Computed values

optB88-vdW//r2SCAN+rVV10 predicts that the reaction Hthd → thd* + H* (by O-H scission; Hthd = 2,2,6,6-tetramethyl-3,5-heptanedione (enol)) on W(110) (clean surface) (supercell area of 1.48 nm²) (remark: not checked against measurements) has a reaction energy (from the separated reactants to the adsorbed products, with the surface annealed) of -3.95 eV.
DFT (r2SCAN) predicts that Ru on Hf's site in HfO2 [Pca21] has a distance from the Ru atom to its nearest neighbour, O (charge 0) of 1.95 Å, a displacement of the Ru atom from the lattice site (charge 0) of 0.26 Å, a distance from the Ru atom to its nearest neighbour, O (charge -1) of 2.03 Å, a displacement of the Ru atom from the lattice site (charge -1) of 0.25 Å, a distance from the Ru atom to its nearest neighbour, O (charge -2) of 2.10 Å and a displacement of the Ru atom from the lattice site (charge -2) of 0.43 Å.
hybrid DFT (HSE06) predicts that defect complex V_O + 2 H near the heterointerface of an amorphous SiO2 film on amorphous InGaZnO4 (in the amorphous InGaZnO4, 1.3 Å away from interface 1) (remark: one site in one model; a lower structure may be missing; not checked against measurements) has a binding energy (positive if bound) relative to 2 separate atoms of interstitial H 6.0 Å into the amorphous InGaZnO4 (Fermi level at the CBM of amorphous InGaZnO4) of -0.25 eV.
r2SCAN+rVV10 predicts that the reaction La-O + H2O → La-OH + H-O of one molecule with one La-O bond in amorphous La2Si2O7 (at one 2.36 Å bond picked for a low product, with the attacked La bonded to 7 O, and the leaving O to 3 La at angles of 109° and 110° to the bond) (remark: a learned potential made the glass; other bonds change too; the molecule falls apart with no barrier; the attacked bond doesn't fully break) has a zero-point correction to the reaction energy (from the free gas and the empty glass) of 0.09 eV.
PBEsol ΔSCF on r2SCAN geometries predicts that a Si atom (bonded to 4 O at 1.60 to 1.68 Å; 3.1 Å into the amorphous SiO2 from the electrode's outer plane) in a stack of junction of amorphous HfO2 and amorphous SiO2 between TiN(001) slabs with its oxygen content raised by 1.7 atoms per square nanometer (remark: atoms' shifts narrowly missed their lab check; one small model of the interface; the oxide's binding energies are probably too high) has a core-level Si 2p binding energy (from the Fermi level, calibrated to one measured line) of 103.07 eV.
PBE0-D3(BJ)//ωB97X-D3(BJ) gives O⁻ production by DEA to gas-phase PtO3 with PtO2 as the neutral fragment (remark: not checked against measurements) a thermochemical threshold energy at 0 K of 1.29 eV.
a mean-field microkinetic model on r2SCAN+rVV10//rev-vdW-DF2 (worse than guessing on published processes) predicts that thermal ALD of CuAl2 on Al-terminated θ-CuAl2(001) from Cu(hfac)2, then Al(CH3)2Cl, then H2 (doses: 10 Pa for 2 s then 100 Pa for 10 s then 100 Pa for 10 s, with 5 s purges, hfac: hexafluoroacetylacetonate) (remark: this model missed its lab check; the precursor already loosens a ligand as it lands; the model has no sink for the precursor's carbon, so any that stays limits growth; saturation is unsure, as dense layers rebuild the surface; the cycles deposit an excess of the co-reactant's metal, off the film's composition, with solid Al2O3 favoured; the co-reactant alone keeps depositing its own metal) has a net Al growth per cycle (400 °C) of 230 atoms/nm² and a net Cu growth per cycle (400 °C) of 0.87 atoms/nm².
ωB97M-V//r2SCAN+rVV10 predicts that the reaction AlBr* + 2 F* → AlF2Br(g) at the added Al atom (originally bonded to 5 F) on α-AlF3(01-12) with a single AlF3 ad-unit (cell area 1.92 nm²) (remark: not checked against measurements) has a desorption energy of the etch product of 3.21 eV.
DFT (r2SCAN) predicts that the (101)[010] STGB in β-Sn (remark: r2SCAN puts another bulk phase lower) has a radius of the largest interstitial hole, to the nearest nucleus of 2.57 Å.
DFT-PBEsol gives Al-site P at the commensurate NiAl(110)/TaN(0001) heterointerface, with TaN in the WC structure type and Ta-terminated (1 solute per 1.51 nm², 13:20 surface unit cell match, twist angle 16.1°, TaN strain 1.5% and -0.6%) (remark: the same calculation in r2SCAN missed its lab check; an idealized interface, with no sites tried inside the TaN; the conductor would break within itself first) a Rice-Wang change in the work of separation per solute atom (negative if embrittling) (solute on the TaN fracture surface) of 0.81 eV.
HISS gives the O-site F dopant in amorphous InGaZnO (In/Ga/Zn = 1/2/1) (Ga–O bond distances of 1.88, 1.93 and 1.98 Å at this oxygen site before the defect is introduced) (remark: a learned potential made the glass; not checked against measurements; one site in one model) a reaction energy of filling the O vacancy (negative if favourable) (from ½F2, charge 0 when empty and +1 when filled, Fermi level at the conduction band minimum) of -4.83 eV and a reaction energy of filling the O vacancy (negative if favourable) (from ½F2, charge +2 when empty and +1 when filled, Fermi level at the conduction band minimum) of -4.89 eV.
HSE06 at r2SCAN's lattice predicts that N_{O}-V_{In} in ZnGaInO4 [P2/m, No. 10] (Ga/Zn row ordering, q = +4, point group C1) (remark: the structure may be metastable in r2SCAN) has a mean distance from N to 2 O neighbours (for the defect's N) of 1.223 Å.
r2SCAN-D4//ωB97X-D3(BJ) gives the reaction CaCl(g) + e⁻ → Ca⁺(g) + Cl⁻(g) + e⁻ (remark: not checked against measurements) a thermochemical threshold energy at 0 K of 6.84 eV.
r2SCAN+rVV10 predicts that the reaction MoF6 → MoF5* + F* on Ru(0001) surface covered by disordered RuO2 with 3.8 OH/nm² (Ru native-oxide model) (supercell area of 1.57 nm²) (remark: not checked against measurements; a structure isn't fully relaxed; one patch of a glass that a learned potential made) has a reaction energy (from the separated reactants to the adsorbed products) of -0.88 eV.
RPBE + a wind-force scattering model gives the Fe solute–vacancy exchange jump into a neighboring Ir site of Ir [Fm-3m, No. 225] (jump vector (0, 0.5, 0.5) in fractional coordinates, jump length 2.72 Å) (remark: the same calculation in r2SCAN missed its lab check; its sign is often wrong in transition metals) an electron-wind coefficient K, the wind's effective charge times the resistivity (negative if pushed along the electron flow) (current along the jump) of 72 μΩ cm.
PBE0-D3(BJ) predicts that the gas-phase reaction Ti(SiH3)(NMe2)3 → Ti(SiH3)(NMe2)2 + NMe2 has a Ti-N distance to the leaving ligand in the reactant of 1.878 Å, a total Wiberg-Mayer bond order to the leaving ligand of 1.04, a relaxed force constant of the bond that breaks of 326 N/m, a Bader charge on the leaving ligand in the reactant of -0.48 e and an electronic dissociation energy to unrelaxed fragments of 370 kJ/mol.
optB88-vdW//rev-vdW-DF2 predicts that CH3C(O)CCHC(CCH)CH(CH)CH2(a) → CH3C(O)CCHC(CCH)CH(C)CH2(a) + H(a) on the Ru(10-15) facet (remark: the same calculation in rev-vdW-DF2 missed its lab check) has an activation barrier from the adsorbed reactant of 0.40 eV.
ωB97M-V//ωB97X-D3(BJ) gives gaseous Rh(iPr-amd)(CO)2⁺ (cation of: dicarbonyl(N,N'-diisopropylacetamidinato)rhodium) a ground-state spin multiplicity of 2.
PBE0-D3(BJ)/SMD//B3LYP-D4 with no outer waters gives the displacement of 2 H2O from aqueous [Fe(H2O)6]³⁺ by one C3H5O3⁻ anion to form [Fe(C3H5O3)(H2O)4]²⁺ (ligand, in any protonation state: L-lactate) (remark: the same calculation in ωB97M-V/SMD missed its lab check; the method's mean absolute error on like measurements is 8.8 log units) a log10 of the binding constant at 25 °C of 15.6.
ωB97M-V/SMD//B3LYP-D4 gives the aqueous cleavage of the Ga-O bond of Ga(OH)2(H2O)-OSn(OH)3 (a cluster model of an oxide of In, Ga, Zn or Sn, such as IGZO or ITO) by HF2⁻ (pathway with the entering group first bound to the metal, at 1 M etchant with 3 more explicit waters) (remark: this method missed its lab check; the change with temperature is unreliable; the metal has fewer neighbors than in many solids, so may react far more easily than its film; the metal may hold too few waters; ωB97M-V's barriers on metals are below measured ones; forms with a further bridge, which can be much lower, were left out) a Gibbs energy barrier at 80 °C (largest rise from the reactants or any minimum reached first) of 20.4 kJ/mol and a log10 of the Eyring rate per bond in s⁻¹ (80 °C, 1 mol/L of etchant) of 9.8.
PBEsol on r2SCAN+rVV10 geometries predicts that the anatase polymorph of TiO2 doped substitutionally with 1 Y (for Ti) and interstitially with 1 Li per 8 formula units (stress-free P1 structure, lowest-energy arrangement identified, parent anatase axes, a ≤ b) (remark: this method missed its lab check; functionals give different space groups) has an optical permittivity along a of 6.05, an optical permittivity along b of 6.00 and an optical permittivity along c of 5.51.
hybrid DFT (HSE06) gives a Si dangling bond (backed by two Si and one Ge, a model of the Pb1 centre) near the interface of SiO2 on biaxially strained Si0.75Ge0.25(001) (in-plane lattice constant of Si) (at a depth of 1.0 Å in the Si0.75Ge0.25 from interface 1) (remark: one site in one model; this method failed its lab check on Si and SiC) an effective correlation energy U (charge 0) of 0.91 eV.
r2SCAN + T-matrix gives Ni_{i} in zincblende SiC (zero net charge) (remark: not checked against measurements) a resonant phonon-scattering frequency of 4.9 THz.
r2SCAN+rVV10 with PBEsol's Born charges and ε∞ predicts that (Ga, Ta) co-doped rutile TiO2 with 2 Ga and 2 Ta on Ti sites in 8 formula units (Cm symmetry, lowest in energy of the configurations tested, zero-stress cell, axes as in ideal rutile (a ≤ b), single domain at constant strain and 0 K) (remark: this method missed its lab check; functionals disagree on whether it's polar; the cell is polar, so this may be a frozen ferroelectric's response; undoped rutile TiO2 comes out much too soft) has a permittivity between fields of ±1 MV/cm (along b) of 116, a polarization induced by 1 MV/cm (along b, in the stiffer sense) of 9.75 μC/cm², an energy density stored at 1 MV/cm (along b, in the stiffer sense) of 4.24 J/cm³, a polarization induced by 1 MV/cm (along b, in the softer sense) of 10.63 μC/cm² and an energy density stored at 1 MV/cm (along b, in the softer sense) of 4.52 J/cm³.